Simulation summary

IrSbTe in P213 was studied in r2SCAN+rVV10, where its atomic volume equals 22.1 A^3/atom.